Calculated properties

We ran MACE-MPA-0 (machine-learned potential) on Rb2CrCl4 (I4/mmm) and found that its formation energy from the elements is -1.67 eV atom⁻¹. We ran r2SCAN+SOC on the (101) surface of TaPt intermetallic (P4/mmm) (4.6 Å thick film) and found that its surface formation energy is 2.23 J/m^2. We ran hybrid DFT (HSE06) on the (10-10) surface of La3RhIn3Sn2 intermetallic (P-62m) (6.6 Å thick film) and found that its D(E) averaged from about 0.2 eV below to about 0.2 eV above EF is 0.440 states/eV per atom. We ran DFT-PBEsol on the barium iridium silicide BaIr4Si4 (I4/m) and found that its frequency of the lowest Γ-point optical mode (negative values denote imaginary frequencies) is 75.01 cm⁻¹. When a neutral Ta interstitial in TaAl intermetallic (P63/mmc) (36-atom cell, Ta-rich growth conditions) is calculated with hybrid DFT (HSE06) (remark: doubtful: it includes the strain energy of another functional's geometry), the E_f is 4.13 eV. We ran DFT (r2SCAN) on a neutral U-on-Fe antisite defect (site 1 of 2) in UFe8Al4 intermetallic (C2/m) (simulation box of 26 atoms) (remark: doubtful) and found that its D(E) averaged from about 0.4 eV below to about 0.4 eV above EF is 0.770 states/eV per atom, its spin polarisation of the electronic states near the Fermi level is -36.23 %, its total spin moment per cell is 22.8 μB and its maximum spin magnetic moment on a single atom is 2.499 μB. We ran r2SCAN+D3(BJ) on Bi5SbTe2S7 (Cm) and found that its volume is 27.9 A^3/atom. When the (10-10) surface of Mg5Zn intermetallic (R32) (9.2 Å thick film) is calculated with MS1, the work function φ is 3.63 eV. When the (11-20) surface of Cd4Se3Te (R3m) (4.4 Å film) is calculated with PET-OMat-S (machine-learned potential), the surface formation energy is 0.19 J/m^2. We ran hybrid DFT (HSE06) on MgSc2SnN4 (Pmm2) and found that its calculated maximum bandgap in the neighbourhood of the Fermi energy is 1.804 eV and its calculated energy separation between the highest filled and lowest empty states is 1.804 eV. When the (110) surface of BaCa4Zn intermetallic (P4/mmm) (5.4 Å thick film) is calculated with hybrid DFT (HSE06), the calculated band gap is 0.00 eV. We ran hybrid DFT (HSE06) on a slab cut parallel to the (0001) plane of germanium(IV) nitride (Ge3N4) (slab thickness of about 8 Å) and found that its EA is 4.77 eV. We ran DFT-PBEsol on Sc3HfO (Cm) and found that its aggregate shear-wave velocity VS is 2.995 km/s and its elastic Debye temperature θD is 376.5 K. We ran r2SCAN+SOC on vanadium on the Nb site (site 1 of 2) in niobium(IV) carbide (NbC) (P63/mmc) (1 out of 24) and found that its D(E) averaged from about 0.4 eV below to about 0.4 eV above EF is 0.383 states/eV per atom. We ran B1WC on Si on the B site in B3Ca4LiN6 (Im-3m) (1 out of 6) and found that its calculated maximum bandgap in the neighbourhood of the Fermi energy is 1.417 eV, its calculated energy separation between the highest filled and lowest empty states is 1.417 eV, its total spin moment per cell is 1 μB and its maximum spin magnetic moment on a single atom is 0.149 μB. We ran MS-PBEl on Sr2CaAu intermetallic (Pnma) and found that its D(E) averaged from about 0.4 eV below to about 0.4 eV above EF is 0.890 states/eV per atom. When AtLaO (P4/nmm) is calculated with LAK (remark: doubtful: it includes the strain energy of another functional's geometry), the formation energy from the elements is -3.10 eV atom⁻¹. When Y substituting for Lu in Sr2LuBiO6 (P21/c) (1 in 4) is calculated with HSEsol+SOC, the calculated maximum bandgap in the neighbourhood of the Fermi energy is 3.588 eV and the calculated energy separation between the highest filled and lowest empty states is 3.588 eV. We ran r2SCAN+SOC on the (10-10) surface of ruthenium zinc silicide RuZn2Si (P63/mmc) (10.3 Å thick film) and found that its work function φ is 4.34 eV. We ran DFT (r2SCAN) on Cl on the O site (next to 2 Ru) in layered perovskite SRO214 (I4/mmm) (doped with 12.5% chlorine) and found that its D(E) averaged from about 0.4 eV below to about 0.4 eV above EF is 0.398 states/eV per atom. We ran hybrid DFT (HSE06) on the (100) surface of potassium cadmium tin sulfide K2CdSnS4 (I-4) (7.2 Å thick film) and found that its ionization potential (IP) is 6.30 eV. We ran DFT (r2SCAN) on Br5ClKMgSb (P1) and found that its formation energy from the elements is -1.48 eV atom⁻¹. When the (10-10) surface of ScAuIn intermetallic (P-62m) (4.4 Å thick film) is calculated with hybrid DFT (HSE06), the work function φ is 3.95 eV. We ran PET-OMAD-S (machine-learned potential) on GaAlSTeSe (P1) and found that its formation energy from the elements is -0.60 eV atom⁻¹.